First-principles data

Calculations on rhombohedral BaCaPCl in R3m with r2SCANh yield a theoretical minimum direct energy gap of 2.268 eV.
With rVV10, we obtain for C4H9NO4Se in Pc (at 4 GPa) a theoretical minimum direct energy gap of 3.324 eV.
With r2SCAN+D3(BJ), we obtain for monoclinic SeBr3 in Cm (at a pressure of 1 GPa) a theoretical minimum direct energy gap of 1.569 eV.
Calculations on AlGaS2Te in Pmm2 (+1.5% shear strain between [100] and [001]) with HSE06 yield a theoretical minimum direct energy gap of 3.317 eV, a reciprocal of the direction-averaged inverse hole effective mass of 2.031 m_0, a total energy per atom referenced to zero strain of 0.410 meV/atom and a shear stress of 0.340 GPa.
Calculations on cubic Rb2LiAsF6 in Fm-3m (under uniaxial strain of -1.2% in the [001] direction) with TASK yield a theoretical minimum direct energy gap of 6.109 eV.
With GLLB-SC, we obtain for monoclinic Cd6S2Se3Te in Pm a theoretical minimum direct energy gap of 1.088 eV.
With r2SCAN, we obtain for CaOF in C2/m a theoretical minimum direct energy gap of 4.601 eV.
Calculations on Li2O in Pnma (+3% biaxial strain in the (100) plane, other dimensions held) with MN15 yield a theoretical minimum direct energy gap of 8.584 eV.